r2SCAN meta-GGA gives alpha-NaNH2 a net moment of 0.00 μB/atom.